Si on Hf's site near the interface of monoclinic HfO2(001) on amorphous SiO2, 0.4 Å into the monoclinic HfO2 from interface 2, at a site bonded to 7 O by TASK (remark: one site in one model; includes a wider rearrangement of the stack; the same calculation in HSE06 missed its lab check) → Hubbard U of the defect level, U_eff, with q = 0 as the middle charge state 5.27 eV
hydroxylated α-cristobalite SiO₂(101) (4.9 OH/nm², single silanols), etch step (*O)SiCl3 + HCl(g) + H2O(g) → *OH + H2O(g) + SiCl4(g) (HCl breaking the last Si-O back bond, with H2O as the proton's relay; once the site has reacted with 2 HCl), 1.63 nm² cell by rev-vdW-DF2//r²SCAN+rVV10 (remark: r2SCAN+rVV10 missed its lab check on barriers; a higher saddle may lie on the way; a proton is already shared or passed in the adsorbed state; other bonds change too; the saddle covers only a later part of the step; the saddle covers only part of the step) → reaction barrier measured from the adsorbed initial state 2.00 eV, max(E_later − E_earlier) over all pairs of states on the reaction pathway, desorption included 2.00 eV
theta-Al₂O₃ (C2/m), gallium-nitrogen pair (Ga_Al–N_O), in its lowest form at each charge by hybrid DFT (HSE06) (remark: not checked against measurements) → lowest principal value of the force dipole tensor at defect charge q = +1, Fermi level at the top of the valence band (positive when it dilates the crystal) -4.9 eV, intermediate principal double-force moment of the defect (elastic dipole, positive = expansive), charge +1, Fermi level at the top of the valence band 8.9 eV, P_1 in the +1 charge state for E_F = E_v (elastic dipole principal values ordered P_1 ≥ P_2 ≥ P_3, positive for dilatation of the crystal) 14.8 eV
SiH3(NMe2) adsorbed on bare WC(0001), ending in W, coverage 1.14 per nm², intact by r²SCAN+rVV10 (remark: this method missed its lab check) → adsorption energy (negative if bound) -3.66 eV